DFT results

FeGa2F9 in P-3m1
functional: r2SCAN+U
bulk modulus: 123 GPa

Ti₂GaC in R3̄m, #166
functional: DFT (r2SCAN)
bulk modulus: 148 GPa

Na₂SrSnS₄ in R3c, #161
functional: DFT (r2SCAN)
bulk modulus: 30 GPa

La₂IrPtZn₄ in Amm2, #38
functional: DFT (r2SCAN)
bulk modulus: 77 GPa

Y₂Nb₂C₃ in C2/m, #12
functional: DFT (r2SCAN)
bulk modulus: 152 GPa

MgTiPd₂Bi₂ in I4̄2d, #122
functional: DFT (r2SCAN)
bulk modulus: 96 GPa

Mg₅Pd₄In in P4/mmm, #123
functional: DFT (r2SCAN)
bulk modulus: 81 GPa

Pd₄CuInP in P4/mmm, #123
functional: DFT (r2SCAN)
bulk modulus: 163 GPa

Hf₈C₄ON₃ in R3̄m, #166
functional: DFT (r2SCAN)
bulk modulus: 254 GPa

Mg₃Ir₄Si in I4/mmm, #139
functional: DFT (r2SCAN)
bulk modulus: 191 GPa

potassium bromide (KBr) in Pm3̄m, #221
functional: r2SCAN+rVV10
bulk modulus: 21 GPa
expt.: bulk modulus 17 GPa (CsCl structure, high-pressure phase, equation-of-state fit extrapolated to zero pressure, high-pressure X-ray diffraction)

Zr₆ZnSn₂ in P6̄2m, #189
functional: DFT (r2SCAN)
bulk modulus: 111 GPa

Zn5Al2S8 in I-4m2
functional: DFT (r2SCAN)
bulk modulus: 66 GPa

CoNi₂ZnN in P4/mmm, #123
functional: DFT (r2SCAN)
bulk modulus: 210 GPa

BaSr₆Ir in C2/c, #15
functional: DFT (r2SCAN)
bulk modulus: 12 GPa

RbBi in P2₁/c, #14
functional: r2SCAN+rVV10
bulk modulus: 12 GPa